DFT results

[a search for hops corrected in HSE06 (with a learned potential, which alone relaxed some or all structures)] monoclinic CdMg2Te3 in Cc, ion: Mg, by: interstitial, directions: 1: HSE06-calculated migration energy Em of Mg_i along the easiest route = 0.71 eV